DFT results

| Formula | Symmetry | System | Theory | Remark | Result |
|---|---|---|---|---|---|
| junction of two bcc Mo(110) electrodes separated by Si at 12.5 atoms per nm² | - | listed from the bottom up, close-packed rows parallel | LAK + Landauer transport | the same calculation in r2SCAN missed its lab check on sharp joins of pure metals; an idealized interface; a lower structure may exist | specific resistance 1.67 fΩ m²; mean electron reflection probability 65.1 %; area-normalized Landauer conductance 0.3902 ×10¹⁵ S/m² |
| hydroxylated β-Ga2O3(010), with 5.8 terminal OH and 5.8 bridging OH per nm² | - | etch step *Ga + *OH + HF(g) → *Ga-F + H2O(g) (HF turning OH into H2O), 1.37 nm² cell | HSE06-D3(BJ)//r2SCAN+rVV10 | not checked against measurements; a better way to the gas may need less | overall energy barrier (largest increase from any state to a subsequent one, including desorption) 1.04 eV |
| cubic CuZn | Pm-3m, No. 221 | (112) APB, with a shift of 1/2[11-1] | RPBE on r2SCAN geometries | the same calculation in r2SCAN missed its lab check | fault energy per unit area 101 mJ/m² |
| β-Si3N4(0001) with 6.0 NH2 and 6.0 NH per nm² | - | band of the symmetric C-H stretch of CH3 bonded to N (one mode per cell) at the reacting site after the step N-H* + SiMe2(NMe2)2 → N-SiMe(NMe2)2* + CH4, 1.5 nm² cell | rev-vdW-DF2 | the product may have lower forms | average length of the stretching bonds 1.111 angstrom |
| a-InGaZnO<sub>4</sub> obtained at a quenching rate of 3 K ps⁻¹ | - | Ga atom (neighbours O at 1.79, 1.83 and 1.89 Å; H at 1.58 Å; nearest metal Zn at 2.90 Å; 1.58 Å from the defect) at interstitial H (charge -1; as H on metal; nearest metals Ga at 1.6 Å, Zn at 2.0 Å, Ga at 2.7 Å, Ga at 2.8 Å and Zn at 3.0 Å) | LAK on r2SCAN geometries | such values missed their lab check; a learned potential made the glass; usually not the lowest form at this charge | ⁷¹Ga quadrupolar coupling constant C_Q 20.9 MHz; η<sub>Q</sub> 0.88 |
| Te on S's site in free-standing monolayer 1T-PtS2 | - | - | hybrid DFT (HSE06) | the defect holds the carrier little better than the perfect sheet does; such values missed their lab check | E(0/−1) - E<sub>VBM</sub> 2.86 eV; E<sub>CBM</sub> - E(0/−1) -0.17 eV; ε(0/-1) − E<sub>vac</sub> -4.16 eV |
| a-SiO<sub>2</sub> with a surface OH coverage of 4.1 per nm² | - | reaction [C2H3O2]* + AlMe3 → Me* + [C2H3O2]AlMe2 (AlMe3 = trimethylaluminium) at a full inhibitor layer of acetic acid (bound by AcOH + OH* → C2H3O2* + H2O; 3.4 per nm²), less one molecule per cell,, 1.45 nm² cell, gas at 10 Pa | transition-state theory on rev-vdW-DF2//r2SCAN+rVV10 | not checked against measurements; from a constrained structure, not a true saddle; one patch of a glass that a learned potential made; the slab has a lower form; with estimated vibrations | log10 of the net turnover frequency in s⁻¹ at 150 °C, neglecting competing reactions -3.4; log10 of the net turnover frequency in s⁻¹ at 250 °C, neglecting competing reactions -3.0; log10 of the net turnover frequency in s⁻¹ at 350 °C, neglecting competing reactions -2.7 |
| Ni(CH<sub>2</sub>CCH<sub>2</sub>)* → Ni* + CH<sub>2</sub>CCH<sub>2</sub>* step on silicon-terminated NiSi<sub>2</sub>(111) | - | - | r2SCAN+rVV10//rev-vdW-DF2 | the same calculation in rev-vdW-DF2 missed its lab check; the saddle has no imaginary mode on a rigid slab | forward activation barrier from the adsorbed reactant 0.31 eV |
| gas-phase ion-pair formation e⁻ + Rh(acac)(C2H4) → Rh(acac)⁻ + C2H4⁺ + e⁻ | - | acac: acetylacetonato | PBE0-D3(BJ)//ωB97X-D3(BJ) | not checked against measurements; a ground state's spin is unsure | 0 K thermochemical threshold energy 11.52 eV |
| reaction Ta((CH3)3CNH)(NH2)* → Ta((CH3)3CN)(NH2)* + H* on N-terminated ε-TaN(10-11) | - | - | rev-vdW-DF2 | this method missed its lab check; the barrier may be too low, as DFT didn't follow the whole path | forward activation barrier from the adsorbed reactant 0.64 eV |
| amorphous mixed oxide of indium, gallium and zinc in the atomic proportions 2:1:1 | - | O atom (bonded to 2 In and 2 Zn; 2.44 Å from the defect) at an O vacancy holding two H (charge 0; as two H on metals; the missing O was bonded to 1 In, 1 Ga and 2 Zn; nearest metals In at 1.9 Å, Ga at 2.0 Å, Zn at 2.1 Å, Zn at 2.2 Å and Zn at 3.6 Å) | LAK on r2SCAN geometries | such values missed their lab check; a learned potential made the glass | oxygen-17 quadrupolar coupling C_Q -1.53 MHz |
| a-GeO<sub>2</sub> | - | reaction Ge-O + H2O → Ge-OH + H-O of one molecule with one Ge-O bond, at one 1.75 Å bond picked for a low transition state, with the attacked Ge bonded to 4 O, and the leaving O to 2 Ge at an angle of 126° to the bond, before the molecule comes | r2SCAN+rVV10 | a learned potential made the glass | net Bader charge of the germanium atom under attack 2.51 e; Bader effective charge of the departing O atom -1.24 e |
| reaction Ir(acac)2* + H* → Ir(acac)* + Hacac* on Si-terminated IrSi(011) (axes b < a < c) | - | Hacac: acetylacetone (enol), acac: acetylacetonate | rev-vdW-DF2 | this method missed its lab check; a much lower path may exist; only an estimate, as no saddle converged | activation energy E<sub>a</sub> (reference: reactants adsorbed separately) 1.75 eV |
| the third transition state in the aqueous cleavage of the Si-Ge bond of Si(GeH3)2(OH)-GeH3 (a cluster model of SiGe) by OH⁻ | - | 3 further explicit waters, etchant at 1 mol/L, associative path; at this point: H transfer | B3LYP-D4/C-PCM | - | Si-Ge bond distance (bond to the leaving group) 4.096 angstrom; imaginary-mode frequency ν<sub>i</sub> (magnitude) 1347 1/cm |
| electron-impact ion-pair formation from gas-phase LaOBr giving LaBr⁺ and O⁻ | - | - | ωB97M-V//ωB97X-D3(BJ) | not checked against measurements | 0 K thermochemical threshold energy 11.82 eV |
| cyclo-CH<sub>2</sub>CH<sub>2</sub>CH<sub>2</sub>CH<sub>2</sub>CH<sub>2</sub>CH<sub>2</sub>CH<sub>2</sub>CH<sub>2</sub> adsorbed on Ir(111) | - | - | rev-vdW-DF2 | this method missed its lab check on binding energies | harmonic-oscillator adsorption free energy at 10 Pa, 200 °C 0.38 eV; harmonic-oscillator adsorption free energy at 10 Pa, 300 °C 0.64 eV; harmonic-oscillator adsorption free energy at 10 Pa, 400 °C 0.89 eV |